rev-vdW-DF2 on r2SCAN+rVV10 geometries gives one In atom on free-standing monolayer 1H-MoTe2 with one Te vacancy in the upper face (remark: not checked against measurements; assumes that the spin changes freely) a ΔE‡ for downward passage through the sheet, relative to the landing site on the upper face of 3.49 eV and a penetration barrier from below, relative to the landing site of 2.69 eV.
r2SCAN molecular dynamics predicts that one impact of a neutral 6.8 eV Xe atom on clean (111) surface of platinum (target at 0 K, bombarded at 45° to the normal, line of incidence 1.71 and 0.47 Å from two Pt atoms in the top surface plane, depth zero at the highest host atom, negative on the vacuum side) (remark: one trajectory, not a mean) has a potential energy change ΔV at 1.3 fs along the trajectory of -0.06 eV, a potential energy change ΔV at 24 fs along the trajectory of -0.10 eV, a potential energy change ΔV at 44.4 fs along the trajectory of -0.11 eV, a potential energy change ΔV at 64.9 fs along the trajectory of -0.02 eV, a potential energy change ΔV at 85.6 fs along the trajectory of 0.37 eV and a potential energy change ΔV at 107.8 fs along the trajectory of 1.88 eV.
r²SCAN gives an O atom (bonded to 2 In and 1 Ga; 3.77 Å from the defect) at an O vacancy (charge +2; the missing O was bonded to 2 In and 1 Ga; nearest metals In at 2.2 Å, Ga at 2.9 Å, Zn at 3.2 Å, In at 3.4 Å and Ga at 3.8 Å) in amorphous In-Ga-Zn oxide (In:Ga:Zn = 2:1:1) (remark: not checked against measurements; a learned potential made the glass; without the cell's charged background, about 0.2 eV higher per unit of positive charge; with the core hole its sign may differ) a ΔE_B(O 1s, initial state) with respect to the pristine-film O average of -0.28 eV and an O 1s binding energy shift in the initial-state approximation, relative to the same atom without the defect of -0.17 eV.
r2SCAN with semicore states predicts that an O atom (bonded to 3 In at 2.06 to 2.09 Å) in In-Zn-O in the amorphous phase (In:Zn at. ratio 1:2) (melt-quench model no. 2, without defects) (remark: such values missed their lab check; a learned potential made the glass) has a ¹⁷O quadrupolar coupling constant C_Q of 5.21 MHz.